Compound; Case; Theory; Total spin population on the Hf atoms [electrons]; Total spin population on the O atoms [electrons]; Total spin population on the Ti atoms [electrons]
baddeleyite-type HfO2; titanium incorporated on the hafnium sublattice (TiHf), q = -2, S = 1, approximate C1 symmetry; PBEsol on HSE06 geometries; 0.28; 0.35; 1.38